Computed values

reaction chd* → cyclo[CH2CHCHCHCHCH]* + H* on Ru(0001) precovered with 1.9 (Cp) per nm², 1.59 nm² cell, chd: 1,3-cyclohexadiene
functional: optB88-vdW//rev-vdW-DF2
remark: the same calculation in rev-vdW-DF2 missed its lab check on clean surfaces' barriers; any barrier to entering the layer is left out
energy of the transition state relative to the gas-phase reactant: -1.73 eV

the reaction MoOCl4* → MoCl4* + O* on Mo(110) precovered with 5.3 CO per nm², 1.12 nm² cell
functional: optB88-vdW//rev-vdW-DF2
remark: the same calculation in rev-vdW-DF2 missed its lab check on clean surfaces' barriers; the saddle has no imaginary mode on a rigid slab; the layer rearranges into a higher form than its reference, and a lower one may exist; any barrier to entering the layer is left out; further bonds break past the saddle; the top lies below the separated reactants or products
energy of the transition state relative to the gas-phase reactant: -5.23 eV

the reaction Si2H6* → SiH3SiH2* + H* on Rh(211) precovered with 5.6 Cl per nm², 1.07 nm² cell
functional: rev-vdW-DF2
remark: this method missed its lab check on clean surfaces' barriers; the saddle has no imaginary mode on a rigid slab; the saddle is mainly another motion than the bond's breaking
energy of the transition state relative to the gas-phase reactant: -0.23 eV

Ir(CH2CHCH2)(CO)3(ads) → Ir(CO)3(ads) + CH2CHCH2(ads) on H-covered Ir(211), initial H coverage 5.5 atoms nm⁻², 1.82 nm² cell
functional: RPBE//rev-vdW-DF2
remark: the barrier may be far too high, as the path may not begin at the reactant's lowest pose
energy of the transition state relative to the gas-phase reactant: -0.25 eV
energy of the transition state less that on the clean surface, both relative to the gas: 1.20 eV